Computed values

otherwise pristine InP(001)-2×4 in the mixed-dimer model, reaction C(CH3)3* → H* + CH2C(CH3)2(g) (β-hydride elimination; the group's β H atom goes to a surface P atom that is bonded to its site) at the two atoms of one dimer (In-C(CH3)3 and bare P), lateral cell area of 2.77 nm²; rev-vdW-DF2//r²SCAN+rVV10 (remark: not checked against measurements); reaction energy (to the separated products) 0.55 eV; reaction energy (to the adsorbed products, before desorption) -0.04 eV; desorption energy of the gaseous product 0.59 eV